Simulation summary

| Crystal | System | Method | Result |
|---|---|---|---|
| neutral Ni atom interacting with a neutral Ga atom in vacuum | lowest-energy electronic solution found | scalar-relativistic r2SCAN | highest occupied molecular orbital energy at a separation of 1.2 Å -3.93 eV; highest occupied molecular orbital energy at a separation of 1.3 Å -4.05 eV; highest occupied molecular orbital energy at a separation of 1.4 Å -4.16 eV; highest occupied molecular orbital energy at a separation of 1.5 Å -4.28 eV; highest occupied molecular orbital energy at a separation of 1.6 Å -4.37 eV; highest occupied molecular orbital energy at a separation of 1.8 Å -4.01 eV |
| neutral F atom interacting with a neutral Co atom in vacuum | lowest-energy electronic solution found | scalar-relativistic r2SCAN | highest occupied molecular orbital energy at a separation of 0.9 Å -4.59 eV; highest occupied molecular orbital energy at a separation of 1 Å -4.73 eV; highest occupied molecular orbital energy at a separation of 1.1 Å -4.88 eV; highest occupied molecular orbital energy at a separation of 1.2 Å -4.96 eV; highest occupied molecular orbital energy at a separation of 1.3 Å -4.58 eV; highest occupied molecular orbital energy at a separation of 1.4 Å -4.67 eV |
| an isolated pair of neutral He and I atoms | lowest electronic state found | scalar-relativistic r2SCAN | highest occupied molecular orbital energy at a separation of 2.4 Å -6.92 eV; highest occupied molecular orbital energy at a separation of 2.6 Å -6.94 eV; highest occupied molecular orbital energy at a separation of 2.8 Å -6.96 eV; highest occupied molecular orbital energy at a separation of 3 Å -6.97 eV |
| neutral Ar atom interacting with a neutral Ba atom in vacuum | lowest-energy electronic solution found | scalar-relativistic r2SCAN | highest occupied molecular orbital energy at a separation of 2 Å -2.85 eV; highest occupied molecular orbital energy at a separation of 2.2 Å -2.86 eV; highest occupied molecular orbital energy at a separation of 2.4 Å -2.88 eV; highest occupied molecular orbital energy at a separation of 2.6 Å -2.90 eV; highest occupied molecular orbital energy at a separation of 2.8 Å -2.93 eV; highest occupied molecular orbital energy at a separation of 3 Å -2.96 eV |
| neutral Se atom interacting with a neutral La atom in vacuum | lowest-energy electronic solution found | scalar-relativistic r2SCAN | highest occupied molecular orbital energy at a separation of 0.3 Å -3.04 eV; highest occupied molecular orbital energy at a separation of 0.35 Å -2.38 eV; highest occupied molecular orbital energy at a separation of 0.4 Å -2.26 eV; highest occupied molecular orbital energy at a separation of 0.45 Å -2.42 eV; highest occupied molecular orbital energy at a separation of 0.5 Å -3.96 eV; highest occupied molecular orbital energy at a separation of 0.6 Å -3.23 eV |
| an isolated pair of neutral Si and K atoms | lowest electronic state found | scalar-relativistic r2SCAN | highest occupied molecular orbital energy at a separation of 0.15 Å -3.61 eV; highest occupied molecular orbital energy at a separation of 0.2 Å -2.56 eV; highest occupied molecular orbital energy at a separation of 0.25 Å -2.36 eV; highest occupied molecular orbital energy at a separation of 0.3 Å -2.27 eV; highest occupied molecular orbital energy at a separation of 0.35 Å -2.24 eV; highest occupied molecular orbital energy at a separation of 0.4 Å -6.59 eV |
| neutral Na atom interacting with a neutral Mn atom in vacuum | lowest-energy electronic solution found | scalar-relativistic r2SCAN | highest occupied molecular orbital energy at a separation of 0.45 Å -5.69 eV; highest occupied molecular orbital energy at a separation of 0.5 Å -5.53 eV; highest occupied molecular orbital energy at a separation of 0.6 Å -5.29 eV; highest occupied molecular orbital energy at a separation of 0.7 Å -5.07 eV; highest occupied molecular orbital energy at a separation of 0.8 Å -5.00 eV; highest occupied molecular orbital energy at a separation of 0.9 Å -3.64 eV |
| neutral Mn atom interacting with a neutral In atom in vacuum | lowest-energy electronic solution found | scalar-relativistic r2SCAN | highest occupied molecular orbital energy at a separation of 2.2 Å -3.80 eV; highest occupied molecular orbital energy at a separation of 2.4 Å -3.91 eV; highest occupied molecular orbital energy at a separation of 2.6 Å -3.67 eV |
| an isolated pair of neutral Cu and Pb atoms | lowest electronic state found | scalar-relativistic r2SCAN | highest occupied molecular orbital energy at a separation of 0.35 Å -2.15 eV; highest occupied molecular orbital energy at a separation of 0.4 Å -3.25 eV; highest occupied molecular orbital energy at a separation of 0.45 Å -3.89 eV; highest occupied molecular orbital energy at a separation of 0.5 Å -3.77 eV; highest occupied molecular orbital energy at a separation of 0.6 Å -4.15 eV; highest occupied molecular orbital energy at a separation of 0.7 Å -4.92 eV |
| neutral Ru atom interacting with a neutral In atom in vacuum | lowest-energy electronic solution found | scalar-relativistic r2SCAN | highest occupied molecular orbital energy at a separation of 0.8 Å -5.34 eV; highest occupied molecular orbital energy at a separation of 0.9 Å -5.60 eV; highest occupied molecular orbital energy at a separation of 1 Å -5.38 eV; highest occupied molecular orbital energy at a separation of 1.1 Å -4.88 eV; highest occupied molecular orbital energy at a separation of 1.2 Å -4.50 eV; highest occupied molecular orbital energy at a separation of 1.3 Å -4.28 eV |
| neutral Fe atom interacting with a neutral Pd atom in vacuum | lowest-energy electronic solution found | scalar-relativistic r2SCAN | highest occupied molecular orbital energy at a separation of 0.3 Å -4.73 eV; highest occupied molecular orbital energy at a separation of 0.35 Å -4.30 eV; highest occupied molecular orbital energy at a separation of 0.4 Å -4.87 eV; highest occupied molecular orbital energy at a separation of 0.45 Å -4.72 eV; highest occupied molecular orbital energy at a separation of 0.5 Å -4.19 eV; highest occupied molecular orbital energy at a separation of 0.6 Å -4.42 eV |
| neutral Sn atom interacting with a neutral Au atom in vacuum | lowest-energy electronic solution found | scalar-relativistic r2SCAN | highest occupied molecular orbital energy at a separation of 0.4 Å -3.02 eV; highest occupied molecular orbital energy at a separation of 0.45 Å -6.02 eV; highest occupied molecular orbital energy at a separation of 0.5 Å -6.35 eV; highest occupied molecular orbital energy at a separation of 0.6 Å -2.51 eV; highest occupied molecular orbital energy at a separation of 0.7 Å -3.21 eV; highest occupied molecular orbital energy at a separation of 0.8 Å -4.23 eV |
| neutral Zn atom interacting with a neutral Ge atom in vacuum | lowest-energy electronic solution found | scalar-relativistic r2SCAN | highest occupied molecular orbital energy at a separation of 2 Å -5.00 eV; highest occupied molecular orbital energy at a separation of 2.2 Å -4.81 eV |
| an isolated pair of neutral I and Ir atoms | lowest electronic state found | scalar-relativistic r2SCAN | highest occupied molecular orbital energy at a separation of 0.9 Å -5.59 eV; highest occupied molecular orbital energy at a separation of 1 Å -5.86 eV; highest occupied molecular orbital energy at a separation of 1.1 Å -5.68 eV; highest occupied molecular orbital energy at a separation of 1.2 Å -5.07 eV; highest occupied molecular orbital energy at a separation of 1.3 Å -5.31 eV; highest occupied molecular orbital energy at a separation of 1.4 Å -5.34 eV |
| neutral Ni atom interacting with a neutral Rb atom in vacuum | lowest-energy electronic solution found | scalar-relativistic r2SCAN | highest occupied molecular orbital energy at a separation of 1.2 Å -3.03 eV; highest occupied molecular orbital energy at a separation of 1.3 Å -3.01 eV; highest occupied molecular orbital energy at a separation of 1.4 Å -3.00 eV; highest occupied molecular orbital energy at a separation of 1.5 Å -2.99 eV; highest occupied molecular orbital energy at a separation of 1.6 Å -3.00 eV; highest occupied molecular orbital energy at a separation of 1.8 Å -3.11 eV |
| neutral Zn atom interacting with a neutral Ru atom in vacuum | lowest-energy electronic solution found | scalar-relativistic r2SCAN | highest occupied molecular orbital energy at a separation of 1.3 Å -4.79 eV; highest occupied molecular orbital energy at a separation of 1.4 Å -4.32 eV; highest occupied molecular orbital energy at a separation of 1.5 Å -4.46 eV; highest occupied molecular orbital energy at a separation of 1.6 Å -4.13 eV; highest occupied molecular orbital energy at a separation of 1.8 Å -3.69 eV; highest occupied molecular orbital energy at a separation of 2 Å -3.44 eV |
| neutral In atom interacting with a neutral I atom in vacuum | lowest-energy electronic solution found | scalar-relativistic r2SCAN | highest occupied molecular orbital energy at a separation of 2.4 Å -5.77 eV |
| an isolated pair of neutral Y and Cd atoms | lowest electronic state found | scalar-relativistic r2SCAN | highest occupied molecular orbital energy at a separation of 2.2 Å -3.66 eV; highest occupied molecular orbital energy at a separation of 2.4 Å -3.54 eV; highest occupied molecular orbital energy at a separation of 2.6 Å -3.37 eV; highest occupied molecular orbital energy at a separation of 2.8 Å -3.60 eV; highest occupied molecular orbital energy at a separation of 3 Å -3.50 eV |
| neutral O atom interacting with a neutral As atom in vacuum | lowest-energy electronic solution found | scalar-relativistic r2SCAN | highest occupied molecular orbital energy at a separation of 0.45 Å -3.57 eV; highest occupied molecular orbital energy at a separation of 0.5 Å -3.58 eV; highest occupied molecular orbital energy at a separation of 0.6 Å -2.61 eV; highest occupied molecular orbital energy at a separation of 0.7 Å -3.67 eV; highest occupied molecular orbital energy at a separation of 0.8 Å -3.25 eV; highest occupied molecular orbital energy at a separation of 0.9 Å -3.02 eV |
| neutral Ca atom interacting with a neutral Bi atom in vacuum | lowest-energy electronic solution found | scalar-relativistic r2SCAN | highest occupied molecular orbital energy at a separation of 0.7 Å -3.14 eV; highest occupied molecular orbital energy at a separation of 0.8 Å -3.34 eV; highest occupied molecular orbital energy at a separation of 0.9 Å -3.58 eV; highest occupied molecular orbital energy at a separation of 1 Å -4.51 eV; highest occupied molecular orbital energy at a separation of 1.1 Å -4.07 eV; highest occupied molecular orbital energy at a separation of 1.2 Å -3.33 eV |
| an isolated pair of neutral He and Cl atoms | lowest electronic state found | scalar-relativistic r2SCAN | highest occupied molecular orbital energy at a separation of 2 Å -8.31 eV; highest occupied molecular orbital energy at a separation of 2.2 Å -8.35 eV; highest occupied molecular orbital energy at a separation of 2.4 Å -8.39 eV; highest occupied molecular orbital energy at a separation of 2.6 Å -8.41 eV |
| neutral Pt atom interacting with a neutral Pb atom in vacuum | lowest-energy electronic solution found | scalar-relativistic r2SCAN | highest occupied molecular orbital energy at a separation of 0.45 Å -3.78 eV; highest occupied molecular orbital energy at a separation of 0.5 Å -4.50 eV; highest occupied molecular orbital energy at a separation of 0.6 Å -2.05 eV; highest occupied molecular orbital energy at a separation of 0.7 Å -3.06 eV; highest occupied molecular orbital energy at a separation of 0.8 Å -3.74 eV; highest occupied molecular orbital energy at a separation of 0.9 Å -4.89 eV |
| neutral Li atom interacting with a neutral Mg atom in vacuum | lowest-energy electronic solution found | scalar-relativistic r2SCAN | highest occupied molecular orbital energy at a separation of 1.2 Å -3.75 eV; highest occupied molecular orbital energy at a separation of 1.3 Å -3.61 eV; highest occupied molecular orbital energy at a separation of 1.4 Å -3.45 eV; highest occupied molecular orbital energy at a separation of 1.5 Å -3.29 eV; highest occupied molecular orbital energy at a separation of 1.6 Å -3.13 eV; highest occupied molecular orbital energy at a separation of 1.8 Å -2.86 eV |
| an isolated pair of neutral Ni and Tl atoms | lowest electronic state found | scalar-relativistic r2SCAN | highest occupied molecular orbital energy at a separation of 1.4 Å -3.60 eV; highest occupied molecular orbital energy at a separation of 1.5 Å -3.83 eV; highest occupied molecular orbital energy at a separation of 1.6 Å -4.02 eV; highest occupied molecular orbital energy at a separation of 1.8 Å -3.99 eV; highest occupied molecular orbital energy at a separation of 2 Å -4.36 eV; highest occupied molecular orbital energy at a separation of 2.2 Å -4.47 eV |